First-principles data

HSE06 gives Al on Si's site next to P on Si's site in Si2N2O (Cmc21) (in its lowest form at each charge) (remark: not checked against measurements) a change in formation energy at a hydrostatic volume change of -1.5% (charge 0) of 20 meV, a change in formation energy at a hydrostatic volume change of +1.5% (charge 0) of -25 meV, a change in formation energy at -2% biaxial strain in the (001) plane (charge 0) of 48 meV, a change in formation energy at +2% biaxial strain in the (001) plane (charge 0) of -92 meV, a change in formation energy at -1% strain under uniaxial stress along [100] (charge 0) of 21 meV and a change in formation energy at +1% strain under uniaxial stress along [100] (charge 0) of -24 meV.